{"compound": "4H-PbI2", "space_group": "P63mc", "method": "r²SCAN, of the electrons alone, at long wavelengths", "birefringence Δn": 0.310, "RI": 2.366, "experiment": "PbI2 (P-3m1): refractive index 2.7"}
{"compound": "ClCsF4", "space_group": "I4/mcm", "method": "HSE06, of the electrons alone, at long wavelengths", "birefringence Δn": 0.099, "RI": 1.453}
{"compound": "Cl7Ge2Na3", "space_group": "P1", "method": "r²SCAN, of the electrons alone, at long wavelengths", "birefringence Δn": 0.131, "RI": 1.749}
{"compound": "CuS2TlZn", "space_group": "I-4m2", "method": "r²SCAN, of the electrons alone", "birefringence Δn": 0.047, "RI": 2.900}
{"compound": "SSn", "space_group": "P21/m", "method": "r²SCAN, of the electrons alone, at long wavelengths", "birefringence Δn": 0.471, "RI": 3.750, "experiment": "SSn (orthorhombic): refractive index 3.6 (single crystal, infrared, extrapolated to zero wavelength, excluding lattice and free-carrier parts, infrared reflection)"}
{"compound": "PdSSe", "space_group": "P212121", "method": "r²SCAN, of the electrons alone, at long wavelengths", "birefringence Δn": 1.242, "RI": 3.650}
{"compound": "beta-MoO4Zn", "method": "r²SCAN, of the electrons alone", "birefringence Δn": 0.232, "RI": 2.345}
{"compound": "BNaO12Si5", "space_group": "P21", "method": "r²SCAN, of the electrons alone, at long wavelengths", "birefringence Δn": 0.017, "RI": 1.441}
{"compound": "GeHgSe4Tl2", "space_group": "I-42m", "method": "r²SCAN, of the electrons alone, at long wavelengths", "birefringence Δn": 0.200, "RI": 3.032}
{"compound": "alpha-O3Sb2", "method": "r²SCAN, of the electrons alone, at long wavelengths", "birefringence Δn": 0.000, "RI": 2.100, "experiment": "refractive index 2.087 (cubic, at 589 nm, 298 K); O3Sb2 (valentinite, Pccn): size of the birefringence 0.17 (single crystal)"}
{"compound": "NaO3Ta", "space_group": "R3c", "method": "r²SCAN, of the electrons alone, at long wavelengths", "birefringence Δn": 0.001, "RI": 2.150}
{"compound": "K2Se4W", "space_group": "Pnma", "method": "r²SCAN, of the electrons alone, at long wavelengths", "birefringence Δn": 0.156, "RI": 2.241}
{"compound": "I3Tl", "space_group": "C2/m", "method": "r²SCAN, of the electrons alone, at long wavelengths", "birefringence Δn": 2.294, "RI": 3.025}
{"compound": "delafossite AgAlO2", "space_group": "R-3m", "method": "HSE06, of the electrons alone, at long wavelengths", "birefringence Δn": 0.100, "RI": 2.206}
{"compound": "B5Na3O10Sr", "space_group": "P-1", "method": "r²SCAN, of the electrons alone, at long wavelengths", "birefringence Δn": 0.045, "RI": 1.562}
{"compound": "B2C2Nb2O11", "space_group": "Cm", "method": "r²SCAN, of the electrons alone, at long wavelengths", "birefringence Δn": 0.236, "RI": 1.641}
{"compound": "orthorhombic BaI2", "space_group": "Pnma", "method": "r²SCAN, of the electrons alone", "birefringence Δn": 0.009, "RI": 2.023}
{"compound": "Tl2ThSn2Te5", "space_group": "C2/m", "method": "r²SCAN, of the electrons alone, at long wavelengths", "birefringence Δn": 0.381, "RI": 3.929}
{"compound": "arsenopyrite-type RuSbTe", "method": "r²SCAN, of the electrons alone, at long wavelengths", "birefringence Δn": 0.230, "RI": 4.462}
{"compound": "CO4V", "space_group": "Cmm2", "method": "r²SCAN, of the electrons alone", "birefringence Δn": 0.494, "RI": 2.088}
{"compound": "Mg7Si3O13", "space_group": "P-43n", "method": "r²SCAN, of the electrons alone, at long wavelengths", "birefringence Δn": 0.000, "RI": 1.587}
{"compound": "As2Cs2Ti", "space_group": "Ibam", "method": "r²SCAN, of the electrons alone, at long wavelengths", "birefringence Δn": 1.679, "RI": 2.837}
{"compound": "Cs2S2O3·H2O", "space_group": "C2/m", "method": "r²SCAN, of the electrons alone, at long wavelengths", "birefringence Δn": 0.085, "RI": 1.675}
{"compound": "BiSe2Tl", "space_group": "R-3m", "method": "r²SCAN, of the electrons alone", "birefringence Δn": 0.115, "RI": 4.078}